Computed values

- rhombohedral Rb<sub>4</sub>Ac<sub>3</sub>NpTe<sub>8</sub> (No. 166): r2SCAN+rVV10 nearest neighbours (Np–Te) 3.22 Å, nearest neighbours (Ac–Te) 3.33 Å, nearest neighbours (Rb–Te) 3.64 Å
- tetragonal Ti<sub>2</sub>CoPd<sub>9</sub> (No. 123): DFT (r2SCAN) nearest neighbours (Ti–Pd) 2.68 Å, nearest neighbours (Pd–Pd) 2.73 Å, nearest neighbours (Co–Pd) 2.75 Å
- monoclinic SrLaCuSbO<sub>6</sub> (No. 7): DFT (r2SCAN) nearest neighbours (Sb–O) 1.96 Å, nearest neighbours (Cu–O) 1.97 Å, nearest neighbours (La–O) 2.39 Å, nearest neighbours (Sr–O) 2.46 Å
- YbCd2 (P63/mmc): DFT (r2SCAN) nearest neighbours (Cd–Cd) 2.90 Å, nearest neighbours (Yb–Cd) 3.38 Å
- hexagonal BaPdBi (No. 194): r2SCAN+rVV10 nearest neighbours (Pd–Bi) 2.72 Å, nearest neighbours (Ba–Bi) 3.64 Å, nearest neighbours (Ba–Pd) 3.64 Å
- TiVO4 (P2/c): r2SCAN+U nearest neighbours (V–O) 1.84 Å, nearest neighbours (Ti–O) 1.87 Å
- trigonal Ba<sub>6</sub>Rh<sub>2</sub>Au (No. 162): DFT (r2SCAN) nearest neighbours (Ba–Rh) 3.06 Å, nearest neighbours (Ba–Au) 3.38 Å
- monoclinic Sc<sub>4</sub>NiPt<sub>5</sub> (No. 12): DFT (r2SCAN) nearest neighbours (Ni–Pt) 2.59 Å, nearest neighbours (Sc–Pt) 2.69 Å
- Pd14InSb (P4/mmm): DFT (r2SCAN) nearest neighbours (Pd–Pd) 2.77 Å, nearest neighbours (Pd–Sb) 2.77 Å, nearest neighbours (Pd–In) 2.78 Å
- PbFeF5 (C2/c): r2SCAN+U nearest neighbours (Fe–F) 1.89 Å, nearest neighbours (Pb–F) 2.39 Å
- monoclinic K<sub>3</sub>Pm<sub>2</sub>SmO<sub>6</sub> (No. 12): DFT (r2SCAN) nearest neighbours (Sm–O) 2.37 Å, nearest neighbours (Pm–O) 2.39 Å, nearest neighbours (K–O) 2.82 Å
- triclinic C<sub>11</sub>H<sub>9</sub>F<sub>3</sub>N<sub>4</sub>O<sub>7</sub>S (No. 2): r2SCAN+rVV10 nearest neighbours (C–H) 1.08 Å, nearest neighbours (O–N) 1.22 Å, nearest neighbours (C–N) 1.33 Å, nearest neighbours (C–F) 1.34 Å, nearest neighbours (C–C) 1.36 Å, nearest neighbours (O–S) 1.45 Å
- rhombohedral RhCu<sub>5</sub> (No. 155): DFT (r2SCAN) nearest neighbours (Cu–Cu) 2.54 Å, nearest neighbours (Rh–Cu) 2.56 Å
- monoclinic PuVCl<sub>6</sub> (No. 12): r2SCAN+U+rVV10 nearest neighbours (V–Cl) 2.42 Å, nearest neighbours (Pu–Cl) 2.66 Å
- SrGa2Sn2 (I4/mmm): DFT (r2SCAN) nearest neighbours (Ga–Ga) 2.49 Å, nearest neighbours (Ga–Sn) 2.84 Å, nearest neighbours (Sr–Sn) 3.59 Å
- tetragonal CaMn<sub>4</sub>Sn<sub>6</sub> (No. 121): DFT (r2SCAN) nearest neighbours (Mn–Sn) 2.62 Å, nearest neighbours (Ca–Sn) 3.52 Å
- orthorhombic Gd<sub>2</sub>Cu<sub>2</sub>Tl (No. 65): DFT (r2SCAN) nearest neighbours (Cu–Cu) 2.49 Å, nearest neighbours (Cu–Tl) 2.86 Å, nearest neighbours (Gd–Cu) 2.96 Å
- rhombohedral CrZrSe<sub>3</sub> (No. 148): DFT (r2SCAN) nearest neighbours (Cr–Se) 2.57 Å, nearest neighbours (Zr–Se) 2.68 Å
- orthorhombic SrAl (No. 59): DFT (r2SCAN) nearest neighbours (Al–Al) 2.73 Å, nearest neighbours (Sr–Al) 3.38 Å
- NbNi9Sb2 (P4/mmm): DFT (r2SCAN) nearest neighbours (Nb–Ni) 2.55 Å, nearest neighbours (Ni–Ni) 2.55 Å, nearest neighbours (Ni–Sb) 2.60 Å
- orthorhombic Hf<sub>4</sub>ZnIn<sub>2</sub> (No. 65): DFT (r2SCAN) nearest neighbours (Hf–Zn) 2.88 Å, nearest neighbours (In–In) 3.05 Å, nearest neighbours (Hf–Hf) 3.08 Å
- tetragonal Cs<sub>2</sub>KNp<sub>2</sub>S<sub>7</sub> (No. 139): r2SCAN+rVV10 nearest neighbours (Np–S) 2.45 Å, nearest neighbours (Cs–S) 3.56 Å, nearest neighbours (K–S) 3.59 Å
- LaAg(SeO4)2 (P-1): DFT (r2SCAN) nearest neighbours (Se–O) 1.63 Å, nearest neighbours (La–O) 2.42 Å, nearest neighbours (Ag–O) 2.46 Å
- trigonal MgSbAsO<sub>6</sub> (No. 163): DFT (r2SCAN) nearest neighbours (As–O) 1.84 Å, nearest neighbours (Sb–O) 1.98 Å, nearest neighbours (Mg–O) 2.16 Å
- Cs2MnGeCl6 (Fm-3m): r2SCAN+U+rVV10 nearest neighbours (Mn–Cl) 2.53 Å, nearest neighbours (Ge–Cl) 2.64 Å, nearest neighbours (Cs–Cl) 3.66 Å
- tetragonal CoNi<sub>9</sub>Zn<sub>2</sub> (No. 123): DFT (r2SCAN) nearest neighbours (Co–Ni) 2.45 Å, nearest neighbours (Ni–Ni) 2.45 Å, nearest neighbours (Ni–Zn) 2.48 Å
- C10H14MnN4O8 (P-1): r2SCAN+rVV10 nearest neighbours (O–H) 0.97 Å, nearest neighbours (C–H) 1.08 Å, nearest neighbours (C–O) 1.25 Å, nearest neighbours (N–N) 1.32 Å, nearest neighbours (C–N) 1.33 Å, nearest neighbours (Mn–O) 2.13 Å
- monoclinic Ti<sub>4</sub>Cr<sub>2</sub>Ga<sub>3</sub>C<sub>3</sub> (No. 15): DFT (r2SCAN) nearest neighbours (Cr–C) 2.01 Å, nearest neighbours (Ti–C) 2.09 Å, nearest neighbours (Cr–Ga) 2.71 Å
- tetragonal MgNbGe (No. 129): DFT (r2SCAN) nearest neighbours (Mg–Ge) 2.73 Å, nearest neighbours (Nb–Ge) 2.75 Å
- hexagonal CaNi<sub>4</sub>B (No. 191): DFT (r2SCAN) nearest neighbours (Ni–B) 2.00 Å, nearest neighbours (Ni–Ni) 2.46 Å, nearest neighbours (Ca–Ni) 2.86 Å
- orthorhombic Rh<sub>2</sub>SnSb (No. 26): DFT (r2SCAN) nearest neighbours (Rh–Sb) 2.61 Å, nearest neighbours (Rh–Sn) 2.62 Å
- monoclinic SrLaAlS<sub>4</sub> (No. 11): DFT (r2SCAN) nearest neighbours (Al–S) 2.22 Å, nearest neighbours (La–S) 2.89 Å, nearest neighbours (Sr–S) 2.96 Å